Simulation summary

When a Zn atom occupying a Cu lattice site (7-fold site) in YCu3P2 [P-3m1, #164] (8.33% Zn) is calculated with DFT (r2SCAN) (remark: doubtful: the cells may differ in a second way, such as a distortion that only some of them made, so their differences needn't come from the stated change), the electronic DOS in a window of about ±0.4 eV centered on the Fermi energy is 0.193 states/eV per atom.